DFT results

MnFe2PdNi2 (Pmmm) (at 1.5 GPa) was studied in DFT-PBEsol, where its volume per atom equals 11.5 A^3/atom.